DFT results

Task: estimate the SevenNet-l3i5 (machine-learned potential) result for Au3Ag2In in P-6m2, hexagonal (remark: without LO-TO splitting).
Answer: ω_max(Γ) 129 1/cm

Q: What does SevenNet-0 (machine-learned potential) give for Sc2ZrPd in P4/mmm, tetragonal (remark: doubtful: it relaxed to a cell whose proportions differ from the given one's by over 8%; without LO-TO splitting)?
A: The ω_max(Γ) is 148 1/cm.

Task: estimate the GGA-PBEsol result for ScCoCuIn in F-43m, cubic (remark: without LO-TO splitting).
Answer: ω_max(Γ) 246 1/cm

Q: What does PET-OMAD-S (machine-learned potential) give for BaLaAl2Ge2 in P-3m1 (remark: without LO-TO splitting)?
A: The ω_max(Γ) is 334 1/cm.

Task: estimate the PET-OMAD-S (machine-learned potential) result for TiCu8 in I4/mmm, tetragonal (remark: without LO-TO splitting).
Answer: ω_max(Γ) 264 1/cm

Task: estimate the PET-OMAD-S (machine-learned potential) result for Sr6RhSb2 in P-62m, hexagonal (remark: without LO-TO splitting).
Answer: ω_max(Γ) 152 1/cm

Task: estimate the PET-OMat-S (machine-learned potential) result for La3Co2Ni4 in C2/m (remark: without LO-TO splitting).
Answer: ω_max(Γ) 262 1/cm

Task: estimate the rVV10 result for W2S3Te in P2/m, monoclinic (remark: without LO-TO splitting).
Answer: ω_max(Γ) 397 1/cm

Q: What does GGA-PBEsol give for Ti5Sb3 in I4/mcm, tetragonal (remark: without LO-TO splitting)?
A: The ω_max(Γ) is 303 1/cm.

Q: What does PET-OMat-S (machine-learned potential) give for RhCoPt2 in R-3m, rhombohedral (remark: without LO-TO splitting)?
A: The ω_max(Γ) is 246 1/cm.

Task: estimate the PET-OMat-S (machine-learned potential) result for CoNiCu6 in R3m, rhombohedral (remark: without LO-TO splitting).
Answer: ω_max(Γ) 282 1/cm

Task: estimate the SevenNet-0 (machine-learned potential) result for Rh4CoAl5 in P4/mmm (remark: without LO-TO splitting).
Answer: ω_max(Γ) 372 1/cm

Q: What does rVV10 give for Pt3TeSe5 in R3, rhombohedral (remark: without LO-TO splitting)?
A: The ω_max(Γ) is 197 1/cm.

Task: estimate the SevenNet-l3i5 (machine-learned potential) result for CuSnSb in P3m1, trigonal (remark: without LO-TO splitting).
Answer: ω_max(Γ) 153 1/cm

Task: estimate the GGA-PBEsol result for Ni2AuCu8 in C2/m, monoclinic (remark: without LO-TO splitting).
Answer: ω_max(Γ) 252 1/cm

Task: estimate the GGA-PBEsol result for Pb5S4Se in I4/m, tetragonal (remark: without LO-TO splitting).
Answer: ω_max(Γ) 204 1/cm